| Crystal | Theory | Energy of the triplet relative to the singlet [kJ/mol] |
|---|---|---|
| gaseous Co(NH2NH)(CO)3 | ωB97M-V//ωB97X-D3(BJ) | 24.8 |
| gaseous RuOF4 | ωB97M-V//ωB97X-D3(BJ) | 39.7 |